Simulation summary

With r²SCAN+rVV10, we obtain for the reaction Ga(CH3)3(g) → Ga(CH3)2* + CH3* (dissociative adsorption; Ga(CH3)2 goes to the N atom and CH3 to the Ga atom) at two bonded surface atoms (bare Ga and bare N) on bare GaN(10-10) with an in-plane strain of −1.5% (1.28 nm² slab cell) a formed Ga-N bond length in the final state (FS) of 1.91 angstrom and a formed C-Ga bond length in the final state (FS) of 1.97 angstrom.